First-principles data

rearranged form of amorphous Si3N4 with NH2 and NH, recoil ejection of Si(NH2) from the surface, kick along the outward normal to the group Si(NH2) as a whole, which has 3 Si-N bonds to the surface and whose Si lies 2.25 Å below the highest atom, 1.16 nm² cell at 0 K, one trajectory after a recoil of 15.18 eV by r2SCAN molecular dynamics (remark: a learned potential made the glass) => rise of the Si(NH2) (at 132.42 fs) 3.51 Å, rise of the Si(NH2) (at 186.79 fs) 4.01 Å
Si(100)-(2×1), with one NH2 and one H on each dimer, and every NH2 on the same side of the row, recoil ejection of Si(NH2) from the surface, COM kick to Si(NH2) along the outward normal, E_recoil = 8.5 eV, 3 Si-Si bonds to slab, group's Si at depth 2.25 Å from topmost atom, A_cell = 1.18 nm², T = 0 K, one run by r2SCAN molecular dynamics => rise of the Si(NH2) (at 107.12 fs) 3.52 Å, rise of the Si(NH2) (at 137.97 fs) 4.00 Å